compound	case	method	remark	unrelaxed (vertical) level for charge -2→-1, measured up from the VBM of monoclinic ZrO₂ [eV]	Franck-Condon shift in the final state of the -2 → -1 charge transition [eV]	mass-weighted structural difference between the equilibrium geometries in charge states -1 and -2 [amu^½ Å]
V_O near the m-ZrO₂(001)/a-SiO₂ interface	site 1.5 Å inside monoclinic ZrO₂, counted from interface 1, coordinated to 3 Zr	HSE06	one site in one model; one charge is only metastable; this method missed its lab check	4.60	0.91	3.0